face-centered cubic Au, (111) slab, thickness t = 9.4 Å | PBE (remark: doubtful: it includes the strain energy of another functional's geometry) | surface formation energy 0.7 J/m2; vs expt.: Au (Fm-3m): mean surface energy = 1.41 J/m² (near melting point)
monoclinic iridium cobalt silicide IrCoSi₂ [P2₁, No. 4], (100) slab, thickness t = 9.1 Å | PET-OMat-S (machine-learned potential) | surface formation energy 2.0 J/m2
monoclinic Ga₂Al₂GeO₈ [C2/m, No. 12], (001) slab, thickness t = 7.6 Å | MACE-MPA-0 (machine-learned potential) | surface formation energy 1.0 J/m2
monoclinic sodium gold oxide NaAuO₂ [C2/m, No. 12], (100) slab, thickness t = 8.9 Å | PBE | surface formation energy 0.2 J/m2
LiNbO3-type LiOsO₃, (11-20) slab, thickness t = 5.0 Å | PBEsol | surface formation energy 1.4 J/m2
rock-salt InN, (001) slab, thickness t = 11.8 Å | PBE+SOC (remark: doubtful: it includes the strain energy of another functional's geometry) | surface formation energy 0.8 J/m2
InGaAs2 [R3m], (11-20) surface, 8.4 Å film | PBE | surface formation energy 0.4 J/m2
NbTiN2 [P3m1], (11-20) surface, 8.0 Å film | r2SCAN (remark: doubtful: it includes the strain energy of another functional's geometry) | surface formation energy 1.3 J/m2
MgZnO2 [R-3m], (11-20) surface, 7.6 Å film | LDA (remark: doubtful: it includes the strain energy of another functional's geometry) | surface formation energy 2.2 J/m2
orthorhombic TaNbAsP [Imm2, No. 44], (100) slab, thickness t = 11.8 Å | PET-MAD-S 1.6 (machine-learned potential) | surface formation energy 2.5 J/m2
orthorhombic niobium manganese phosphide NbMnP [Pnma, No. 62], (010) slab, thickness t = 7.1 Å | PBEsol | surface formation energy 2.9 J/m2
rock-salt PbSe [Fm-3m, No. 225], (001) slab, thickness t = 15.4 Å | revPBE (remark: doubtful: it includes the strain energy of another functional's geometry) | surface formation energy 0.1 J/m2
tetragonal tantalum carbide Ta₄C₅ [I4/m, No. 87], (001) slab, thickness t = 4.4 Å | PBE | surface formation energy 1.5 J/m2
tetragonal lanthanum niobium oxide LaNbO₄ [I4₁/a, No. 88], (001) slab, thickness t = 11.5 Å | SevenNet-0 (machine-learned potential) | surface formation energy 0.6 J/m2
rhombohedral ZnGeN₂ [R-3m, No. 166], (10-10) slab, thickness t = 5.1 Å | PBEsol | surface formation energy 1.4 J/m2
Hg4ZnSe5 [R3m], (11-20) surface, 4.3 Å film | RPBE (remark: doubtful: it includes the strain energy of another functional's geometry) | surface formation energy 0.1 J/m2